formula & method & remark & result \\
\hline
Ir (001)/Bi$_{2}$O$_{3}$ (010) (bismite structure) interface & r²SCAN+rVV10 & this method failed a lab check: a work of adhesion's change between two substrates & work of separation 1.46 J/m²; work of adhesion (at most twice the metal's surface energy) 1.46 J/m²; contact angle 126 degrees \\
amorphous Zr0.9Er0.1O1.67N0.19 on GaN & r²SCAN with hybrid band edges & a learned potential made the glass; this method failed a lab check: barrier for electrons; 4f levels left out & electron barrier 0.881 eV \\
PbSn$_{0.5}$Ti$_{0.5}$O$_{3}$/SrHfO$_{3}$ interface, (001) orientation, at the in-plane lattice constant of SrHfO$_{3}$ & a dielectric-dependent hybrid with spin–orbit coupling & this method failed a lab check: barrier for electrons & electron barrier from the first layer into the second 2.239 eV \\
Ni (111)/SiO$_{2}$ (001) (α-cristobalite structure) interface & r²SCAN+rVV10 & - & spacing 1.45 Å \\